[r2SCAN+rVV10] uncovered monoclinic HfO2 (-111), top Hf atom (originally bonded to 6 O) carrying 4 OiPr (the surface has 4 H on its O atoms), periodic surface cell, 1.31 nm² in area (remark: crowded by its periodic images): Bader partial charge on the hafnium atom = 2.70 e, total ligand charge from Bader analysis = -2.75 e, outward displacement of the Hf atom = 1.90 Å, shortest hafnium–surface bond length = 1.98 Å, residual coordination number of the Hf atom to the surface = 2